DFT-r2SCAN gives a neutral Pd-on-Ta antisite in TaNb6Pd [I4/mmm] (32-atom cell) a DOS near E_F (about ±0.4 eV) of 0.894 states/eV per atom.

vdW-DF2 predicts that RuIr3 [Pm-3m] has a DOS near E_F (about ±0.4 eV) of 0.932 states/eV per atom.

HSE03 predicts that V_{N}× (next to 3 Nb, 2 Ta and 1 Ti) in Ti3Ta2Nb2N7 [Cm] (cell size N_atoms = 42) has a DOS near E_F (about ±0.4 eV) of 0.401 states/eV per atom.

DFT-HSE06 predicts that S_{Sb} (next to 2 Ga and 2 In) in InGa4P2Sb3 [Cm] (substituted fraction x = 1/9) has a DOS near E_F (about ±0.4 eV) of 0.136 states/eV per atom.

DFT-PBEsol predicts that Sb_{Ni}× in half-Heusler YbNiSb (cell size N_atoms = 24) (remark: doubtful) has a DOS near E_F (about ±0.4 eV) of 4.541 states/eV per atom and a net magnetic moment of the simulation cell (spin only) of 1.886 μB.

DFT-r2SCAN predicts that Bi_{Sb} in LaNiSb [P63/mmc] (substituted fraction x = 1/8) has a DOS near E_F (about ±0.4 eV) of 0.509 states/eV per atom.

r²SCAN+D3(BJ) predicts that H_{i}× in HfTaSnSe6 [Cm] (cell size N_atoms = 27) has a DOS near E_F (about ±0.4 eV) of 0.211 states/eV per atom.

DFT-HSE06 gives Pt_{Ir} in SrIrZn2 [R3m] (substituted fraction x = 1/8) (remark: doubtful) a DOS near E_F (about ±0.4 eV) of 0.371 states/eV per atom.